{"compound": "Hf₃Zr₄TiN₈", "space_group": "R-3m", "system": "B on the N site (B_N) (next to 3 Hf and 3 Zr), 1 in 16", "method": "OFR2", "remark": "doubtful: it includes the strain energy of another functional's geometry", "substitutional energy [eV]": 2.67}
{"compound": "NbSn₃S₈", "system": "Ta on the Nb site (Ta_Nb) in a sheet, 1 in 4", "method": "PBEsol", "substitutional energy [eV]": -0.21}
{"compound": "Ag2CuSn", "space_group": "P4/mmm", "system": "Mn substituting for Cu, 1 in 8", "method": "PBEsol", "substitutional energy [eV]": 0.38}
{"compound": "PtNi₇Ge₅Si₃", "space_group": "Pm", "system": "Mn on the Ni site (Mn_Ni) (site 2 of 7), 1 in 14", "method": "r2SCAN", "substitutional energy [eV]": 0.63}
{"compound": "BiAlO₃", "space_group": "P4mm", "system": "Ti on the Al site (Ti_Al), 1 in 8", "method": "LDA", "remark": "doubtful: it includes the strain energy of another functional's geometry", "substitutional energy [eV]": 0.47}
{"compound": "In₅Al₃As₂Sb₆", "space_group": "Pm", "system": "Te on the As site (Te_As) (next to 3 Al and 1 In), 1 in 4", "method": "HSE06", "remark": "doubtful", "substitutional energy [eV]": 0.72}
{"compound": "Cs2K2OsO4", "space_group": "C2/m", "system": "Sb substituting for Os, 1 in 4", "method": "PBEsol", "substitutional energy [eV]": 0.37}
{"compound": "BaCu₂SnS₄", "space_group": "P3₁21", "system": "As on the S site (As_S) (site 1 of 2), 1 in 12", "method": "HSE06", "remark": "doubtful: it includes the strain energy of another functional's geometry", "substitutional energy [eV]": 2.14}
{"compound": "K₂ScBiTe₄", "space_group": "P2/m", "system": "I on the Te site (I_Te) (next to 2 Bi, 3 K and 1 Sc), 1 in 16", "method": "PET-MAD-S 1.6 (machine-learned potential)", "substitutional energy [eV]": -0.28}
{"compound": "TaWSSe₃", "space_group": "P3m1", "system": "Sc on the W site (Sc_W) (next to 6 Se), 1 in 6", "method": "r2SCAN", "remark": "doubtful: it includes the strain energy of another functional's geometry", "substitutional energy [eV]": -1.03}
{"compound": "Ba3Ti4O9", "space_group": "R-3m", "system": "Na substituting for Ba (12-fold site), 1 in 6", "method": "SevenNet-l3i5 (machine-learned potential)", "substitutional energy [eV]": 1.21}
{"compound": "TeO3", "space_group": "R-3c", "system": "Sn substituting for Te, 1 in 8", "method": "PET-OMat-S+D3(BJ) (machine-learned potential)", "substitutional energy [eV]": 1.20}
{"compound": "IrN₂", "space_group": "P2₁/c", "system": "C on the N site (C_N) (site 2 of 2), 1 in 24", "method": "HSE06", "remark": "doubtful: it includes the strain energy of another functional's geometry", "substitutional energy [eV]": 1.17}
{"compound": "Y₆In₂N", "space_group": "Fm-3m", "system": "Tl on the In site (Tl_In), 1 in 8", "method": "rMS-RPBEl", "remark": "doubtful: it includes the strain energy of another functional's geometry", "substitutional energy [eV]": 0.20}
{"compound": "TaPO5", "space_group": "P4/nmm", "system": "As substituting for P, 1 in 8", "method": "MS0", "remark": "doubtful: it includes the strain energy of another functional's geometry", "substitutional energy [eV]": 4.38}
{"compound": "AlB₂", "space_group": "P6/mmm", "system": "Zn on the Al site (Zn_Al), 1 in 8", "method": "MS-B86bl", "substitutional energy [eV]": 0.78}